LAK on r²SCAN geometries run on amorphous-phase InGaZnO4, O atom (neighbours Ga at 1.82 Å (which has 4 O), Zn at 1.90 Å (4 O), Zn at 1.92 Å (3 O); 2.51 Å from the defect) at an O vacancy holding two H (charge +1; as two H on metals; the missing O was bonded to 3 In and 1 Zn; nearest metals Zn at 1.7 Å, In at 2.3 Å, In at 2.3 Å, In at 2.5 Å and Zn at 3.0 Å) (remark: a learned potential made the glass; the structure isn't a minimum in HSE06; this form is never the stable one in HSE06) finished: isotropic ¹⁷O hyperfine coupling = -31.0 MHz, principal ¹⁷O hyperfine value (smallest in size) = -20.5 MHz, principal ¹⁷O hyperfine value (middle in size) = -21.0 MHz, principal ¹⁷O hyperfine value (largest in size) = -51.5 MHz